Calculated properties

Ag3Al5 (space group Cm), +2% biaxial strain in the (001) plane, other dimensions held / DFT-PBEsol / calculated band gap: 0.00 eV
ZrTi3O8 (space group Pm), +2.4% uniaxial strain along [010] / DD-RSH-CAM / calculated band gap: 5.15 eV